Simulation summary

1. orthorhombic Au4BrCl3 (Imm2): PBE+D3(BJ) electron band mass 0.19 m_0
2. Sn2HfGe3Si2O16 (Pmm2): GGA-PBEsol electron band mass 0.28 m_0
3. rhombohedral Se2SnZn (R3m): PBE+D3(BJ) (remark: doubtful) electron band mass 0.16 m_0
4. rhombohedral Br6GeMg (R3): r²SCAN electron band mass 0.72 m_0
5. rhombohedral GaO3Y (R-3c): r²SCAN electron band mass 0.53 m_0
6. tetragonal GeHfO8TiZr (I-4): WC electron band mass 2.39 m_0
7. Cd4Mg3ZnTe8 (I-4m2): GGA-PBEsol electron band mass 0.10 m_0
8. In2AlPAs2 (P3m1): revPBE electron band mass 0.04 m_0